First-principles data

zincblende RuC
functional: r2SCAN+rVV10
computed band gap E_g: 0.81 eV

Ba2LaAlO5 (I4/mcm)
functional: hybrid DFT (HSE06)
computed direct band gap: 4.79 eV
ρ: 6.20 g/cc
formation energy with respect to competing phases: 166 meV per atom

orthorhombic Zr4N (zirconium nitride) (#64), interstitial H (H_i)
functional: DFT (r2SCAN)
binding energy E_b of one inserted H atom: 0.89 eV
effective volume of one added hydrogen atom: 2.4 Å^3
net cell magnetic moment change ΔM for one added H atom: 0.00 μB

tetragonal Re2Au4Al2Si (rhenium gold aluminum silicide) (#139)
functional: DFT (r2SCAN)
formation energy per atom: -0.18 eV/atom

orthorhombic IrPt7Si2 (iridium platinum silicide) (#25)
functional: DFT (r2SCAN)
formation energy per atom: -0.39 eV/atom

tetragonal KSc2Sb2 (potassium scandium antimonide) (#139)
functional: r2SCAN+rVV10
remark: the magnetic order is undecided
largest local moment: 0.31 μB
magnetization: 0.00 T
spin polarization ratio at the Fermi energy (absolute value): 0.00 %
lowest energy among non-FM spin configurations, referenced to FM: -1 meV per magnetic atom

orthorhombic NaLa4AgO8 (sodium lanthanum silver oxide) (#53)
functional: DFT (r2SCAN)
magnetization M: 0.00 μB/atom

tetragonal Mg-Ga-Al compound MgGaAl2 (#123), (001) surface plane, slab: large
functional: RPBE
Cl adsorption energy (RPBE): -1.31 eV
RPBE adsorption energy of OH: -0.82 eV
Cl adsorption energy minus OH adsorption energy (RPBE): -0.49 eV

FePd12Pt3 (Im-3m)
functional: DFT (r2SCAN)
largest local moment: 3.60 μB
magnetization: 0.44 T
spin polarization ratio at the Fermi energy (absolute value): 54 %
lowest energy among non-FM spin configurations, referenced to FM: 118 meV per magnetic atom

NaSr3Fe8As8 (C2/m)
functional: DFT (r2SCAN)
magnetization M: 0.00 μB/atom

tetragonal Lu5Ir4Ge10 (lutetium iridium germanide) (#127), (310) surface plane
functional: DFT (r2SCAN)
WF: 4.62 eV

hexagonal NaTlF4 (sodium thallium fluoride) (#186)
functional: hybrid DFT (HSE06)
computed direct band gap: 5.11 eV
computed band gap in the presence of spin-orbit coupling: 4.43 eV